{"compound": "ZrHf5O6", "space_group": "P-6", "method": "HISS", "atomic volume [Å^3/atom]": 12}
{"compound": "AlGa4As2Sb3", "space_group": "Imm2", "method": "PET-OMat-S (machine-learned potential)", "atomic volume [Å^3/atom]": 27}